Simulation summary

Calculations on CaPtAs₂O₈ [C2/m] with HSE yield a calculated smallest direct gap of 3.503 eV. Calculations on MgAl₂Se₄ [Cccm] with HSE yield a volume of 23.4 Å³ per atom.